| compound | symmetry | case | functional | remark | result |
|---|---|---|---|---|---|
| Hf3ReS4Se4 | P3m1, trigonal | at 4 GPa | PBE+D3(BJ) | - | density of states within about 0.4 eV of the Fermi level 0.339 states/eV per atom; spin polarisation near the Fermi level 2.52 %; largest spin moment on one atom 0.179 μB |
| W3NbS8 | P-6m2 | - | r²SCAN+rVV10 | - | density of states within about 0.4 eV of the Fermi level 0.180 states/eV per atom |
| tungsten tantalum chromium nitride WTa5Cr2N8 | C2/m, monoclinic | spins ferromagnetic | DFT-PBEsol | - | density of states within about 0.4 eV of the Fermi level 0.429 states/eV per atom; spin polarisation near the Fermi level -0.84 %; largest spin moment on one atom 0.539 μB |
| Mn-Ga compound MnGa4 | Im-3m, cubic | - | DFT-PBEsol | doubtful | density of states within about 0.4 eV of the Fermi level 0.373 states/eV per atom |
| Ge3BiGaTe6 | R3m, rhombohedral | -2.4% biaxial strain in the (0001) plane | rev-vdW-DF2 | doubtful: the average over energy may be far from the value at the Fermi level itself, and can even change the other way | density of states within about 0.4 eV of the Fermi level 0.348 states/eV per atom |
| tungsten titanium molybdenum telluride WTiMo2Te8 | Pmm2, orthorhombic | -0.75% uniaxial strain along [100] | DFT-r2SCAN | - | density of states within about 0.4 eV of the Fermi level 0.391 states/eV per atom |
| W5HfCN5 | P3m1 | on the lattice of Ti5HfCN5 | DFT-PBEsol | - | density of states within about 0.4 eV of the Fermi level 0.459 states/eV per atom |
| NiCu | Pmma | - | LAK | doubtful | density of states within about 0.4 eV of the Fermi level 0.978 states/eV per atom |